r2SCAN predicts that monoclinic Ba2BiO6Ta has a magnetic moment of 0.00 μB per atom.

r2SCAN gives CaO6V2 [R-3] a magnetic moment of 0.00 μB per atom.

r2SCAN predicts that the (001) surface of MoBe12 [I4/mmm] has a surface energy of 2.57 J/m².

r2SCAN predicts that an elpasolite AlCs2F6K(1 1 1) slab (remark: may be polar) has a surface energy of 0.79 J/m².